First-principles data

an unsupported 5-cation-layer HfO2 (211) slab cleaved from the antipolar Pbca phase (indexed in a 10.0 × 5.2 × 5.0 Å basis, double-sided HF adsorption, 3 per side per 89 Å² cell) was studied in r²SCAN+rVV10 (remark: not checked against measurements), where its ECoN in cation layer 1 from the surface (mean of both sides) equals 6.3, its ECoN in cation layer 2 from the surface (mean of both sides) equals 6.8 and its ECoN in cation layer 3 from the surface (mean of both sides) equals 6.9.
Within r²SCAN+rVV10, a free-standing (-111) slab of monoclinic (P21/c) Hf0.5Zr0.5O2 with 8 cation layers (layer-by-layer Hf/Zr alternation, 4 O per surface exchanged for F (2 F per O) in a 44 Å² cell) (remark: not checked against measurements) is found to have an ECoN in cation layer 1 from the surface (mean of both sides) of 6.65, an ECoN in cation layer 2 from the surface (mean of both sides) of 6.8, an ECoN in cation layer 3 from the surface (mean of both sides) of 6.7 and an ECoN in cation layer 4 from the surface (mean of both sides) of 6.7.